Simulation summary

Compound  System  Functional  Remark  Energy along the normal that the reflected Cl lacks to escape [eV]  Lateral kinetic energy of the reflected Cl (as it comes clear) [eV]
isolated graphene monolayer  one impact of a neutral 5 eV Cl atom, incident along the normal, aimed at a point 0.1 Å from the highest C atom, on a line that passes 0.10 Å from C at the top and 1.36 Å from C at the top, slab at 0 K  r2SCAN molecular dynamics  not checked against measurements; one trajectory, not a mean  0.08  0